{"compound": "C solute occupying an interstice in the Σ3 (111)/[1-10] symmetric tilt GB of bcc Mo", "system": "boundary decorated with one C atom per 0.17 nm², elongated along its normal at 0 K with the cross-section held fixed, bicrystal cell of 30 sites, smallest width 4.5 Å, interboundary distance 14 Å", "method": "RPBE", "remark": "not checked against measurements; the boundary with C gave way in part first, so it may depend much on the loading steps; too small to tell from the scatter between runs", "change in ideal tensile strength (ITS) with respect to the undoped grain boundary [%]": -0.4}
{"compound": "AlBr₂I on Al-terminated Al₃Ti(110)", "method": "rev-vdW-DF2", "shortest Al-Ti distance (adsorbate Al, surface Ti) [angstrom]": 2.71, "shortest bond from adsorbate Al to surface Al [angstrom]": 2.95, "shortest Br-Al distance (adsorbate Br, surface Al) [angstrom]": 2.53, "internal Al-Br bond length of the adsorbate [angstrom]": 2.56, "internal Al-I bond length of the adsorbate [angstrom]": 2.61}
{"compound": "cubic BP", "space_group": "No. 216", "system": "Ge replacing B at the coherent twin interface with (111) twin plane, twinned by rotation, not reflection, net charge +1", "method": "r2SCAN (VASP)", "Bader charge of Ge at the site nearest the fault plane [e]": 0.6, "d_min(Ge–P) at the site closest to the fault plane [angstrom]": 2.206, "off-site shift Δr(Ge) at the site closest to the fault [angstrom]": 0.01, "germanium Bader net charge away from the fault (bulk-like site) [e]": 0.6, "shortest Ge–P bond length far from the fault [angstrom]": 2.204, "distance of the Ge atom from its ideal site in the bulk-like region far from the fault [angstrom]": 0.01}
{"compound": "4H-SiC", "system": "In(Si), ground-state configuration in each charge state", "method": "r²SCAN", "remark": "not checked against measurements", "ε(0/-1) − E_v [eV]": 0.30, "pressure derivative of the (0/-1) level position above the valence-band maximum [meV/GPa]": 2, "pressure dependence of the (0/-1) level depth below E_C, d(E_C − E_T)/dP [meV/GPa]": 0}
{"compound": "orthorhombic CaSi", "space_group": "No. 63", "system": "Ca-rich by 0.2 at.%", "method": "PBEsol + transition-state theory with r2SCAN vibrations", "remark": "the same calculation in r2SCAN missed its lab check on diffusion in compounds; a lower path may exist", "E_a of the formula-unit net-transport diffusivity (not tracer) at 300 °C, ∥ a [eV]": 2.98, "base-10 logarithm of the formula-unit diffusion coefficient for net, non-tracer transport parallel to a, in cm²/s, at 100 °C": -42.4, "base-10 logarithm of the formula-unit diffusion coefficient for net, non-tracer transport parallel to a, in cm²/s, at 300 °C": -28.3, "base-10 logarithm of the formula-unit diffusion coefficient for net, non-tracer transport parallel to a, in cm²/s, at 400 °C": -24.4}
{"compound": "acid attack by aqueous H₃O⁺ that hydrolyzes the Si-O bond of the Si oxynitride model cluster Si(NH₂)₃-OSiH₃", "system": "3 added explicit waters, c(etchant) = 1 mol/L, along the associative path", "method": "LC-ωPBE-D3(BJ)/SMD//B3LYP-D4", "remark": "this method missed its lab check; probably overstates the barrier, as another protonated group would leave first", "effective activation Gibbs energy at 25 °C (maximum rise above the lowest preceding minimum, reactants included) [kJ mol⁻¹]": 107.1, "log10 of the per-bond transition state theory rate in s⁻¹ at 25 °C in 1 M etchant": -6.0}
{"compound": "amorphous SiO2 with 4.1 Si-CH3 per nm²", "system": "Al atom (bonded to 2 C and Cl, and to O of the surface) of intact adsorbed AlMe2Cl, coverage 0.69 per nm²", "method": "r2SCAN+rVV10", "remark": "one small patch, and a learned potential made the glass", "min. Al-C bond distance [angstrom]": 1.95, "maximum bond distance r_max(Al–C) [angstrom]": 1.96, "Al–Cl bond length [angstrom]": 2.17, "r(Al_ads–O_surf) [angstrom]": 2.05, "height relative to the topmost heavy atom of the surface before adsorption [angstrom]": 0.5}
{"compound": "BaSnO₃ perovskite", "system": "biaxially strained (001) film, ε = -1%, space group I4/mcm", "method": "LDA", "remark": "not checked against measurements; functionals give different space groups", "energy cost of straining the stress-free cell [meV per formula unit]": 12.3, "mean in-plane stress (positive for tension) [GPa]": -3.1}